formula  symmetry  system  method  result
AlSb (aluminum antimonide)  F4̄3m  Ga-on-Al substitution, charge-neutral  HSE  nearest-neighbor Ga–Sb distance (4 Sb atoms) 2.66 Å; k_stretch(Ga–Sb) for the 4 nearest Sb atoms 5.0 eV/Å²
gallium antimonide-I  -  -  GGA-PBEsol  nearest-neighbor Ga–Sb distance (4 Sb atoms) 2.65 Å